Simulation summary

| Compound | Space group | System | Method | Result |
|---|---|---|---|---|
| Ti4CN3 | Pmmm | -1% biaxial strain in the (010) plane | LDA | longest distance from C to its first shell of neighbours 2.104 Å; strain normal to the (010) plane 0.496 % |
| SnSi2CGe2 | Imm2, #44 | +0.8% uniaxial strain along [010] | LDA | longest distance from C to its first shell of neighbours 1.878 Å; mean transverse strain -0.188 % |
| Ge6SiC5 | Cm | at 8 GPa | r2SCAN | longest distance from C to its first shell of neighbours 2.174 Å; change in volume -5.356 % |
| Zr3CN2 | C2/m, #12 | +2% uniaxial strain along [100] | PBE | longest distance from C to its first shell of neighbours 2.350 Å; mean transverse strain -0.454 % |
| CrCTe | Pmn21, #31 | +1% biaxial strain in the (010) plane | PBE | longest distance from C to its first shell of neighbours 2.181 Å; strain normal to the (010) plane -0.888 % |
| CaCH2O3Cl | C2/m | -2% biaxial strain in the (001) plane | r2SCAN | longest distance from C to its first shell of neighbours 1.258 Å; strain normal to the (001) plane 1.781 % |
| Si4CGe3 | Pm, #6 | +3.6% uniaxial strain along [001] | PBE | longest distance from C to its first shell of neighbours 2.227 Å; mean transverse strain -0.484 % |
| Zr2TiNbC2Si2 | Pmm2, #25 | +0.8% biaxial strain in the (010) plane | r2SCAN | longest distance from C to its first shell of neighbours 2.412 Å; strain normal to the (010) plane -0.284 % |